When a CdZn2O3(100) slab in I-4m2, no. 119 (6.6 Å slab) is calculated with HISS, the CBM depth below vacuum is 4.04 eV. When a neutral Cs vacancy (5-fold site) in Cs2TeOF4 in Cmcm, no. 63 (periodic cell with 32 atoms) is calculated with HSE06, the calculated largest gap near E_F is 6.079 eV, the calculated HOMO-LUMO energy gap ΔE_HL is 0.018 eV, the net spin magnetisation per cell is 1 Bohr magnetons and the largest atomic spin magnetic moment is 0.078 Bohr magnetons. When a Ti4AlSnC2(11-20) slab in P-6m2, no. 187 (4.6 Å slab) is calculated with PET-OMat-S (machine-learned potential), the surface energy σ is 2.12 J/m². When TaCo2Al in Fm-3m is calculated with PBEsol, the net magnetic moment μ is 0.49 Bohr magnetons per atom. In experiments on TaCo2Al (Fm-3m), the saturation moment per atom is 0.375 μB (L2_1). When a (100) film of Ca2Ir2In (about 10 Å thick (on the ordered crystal's own axes), with Y for the outermost Ca) is calculated with HSE06, the electron work function is 3.35 eV. We ran PBEsol on a neutral Ti vacancy in ordered Sr0.5Ca0.5TiO3 in I-42m, no. 121 (40-atom cell, μ_i = μ_i(pure element)) and found that its formation energy is 15.47 eV. When a Pt-for-Cu substitution (next to 2 Cu and 4 Zn) in Ba2Cu4Zn5 in C2/m, no. 12 (doped with 12.5% platinum) is calculated with r2SCAN, the unit-cell parameter a is 12.98 Å, the unit cell dimension b is 5.541 Å, the c-axis lattice parameter is 7.963 Å, the mean distance between the dopant and its 6 nearest neighbours is 2.563 Å and the relative change in mean atomic volume is 1.760 %. We ran optB88-vdW on BaTiAsPO8 in P3, no. 143 (remark: doubtful: it includes the strain energy of another functional's geometry) and found that its mixing energy relative to BaTiAs2O8 and BaTiP2O8 in the P-3 structure is 4.768 meV/atom. When the (111) surface of antifluorite Mg2Ge in Fm-3m (3.7 Å film) is calculated with r2SCAN, the mean NN distance is 2.705 Å, the distance between the top and bottom atomic planes of the slab is 1.535 Å and the minimum distance between any two atoms is 2.705 Å. We ran HSE06 on a neutral Ge vacancy in tetragonal GeP (periodic cell with 32 atoms) and found that its D(E) averaged from about 0.4 eV below to about 0.4 eV above E_F is 0.214 states/eV per atom. We ran PBEsol on a neutral O vacancy (site 2 of 4) in BaPbTi2O6 in Amm2, no. 38 (30-atom cell, μ_i = μ_i(pure element)) and found that its formation energy is 4.98 eV. We ran LDA on Ag2Cu3Al in P2/m, no. 10 (remark: doubtful: it includes the strain energy of another functional's geometry) and found that its enthalpy of formation is -0.03 eV atom⁻¹.